We ran r2SCAN on intermetallic CaZrIr (P4/nmm) and found that its average volume per atom is 24.7 Å3/atom.